First-principles data

Q: What does MEAM (force field) give for fct PtCo (-2% uniaxial deformation along [001])?
A: The E(ε) − E(0) is 2.459 meV per atom and the stress along the uniaxial loading direction (positive for tension) is -2.878 GPa.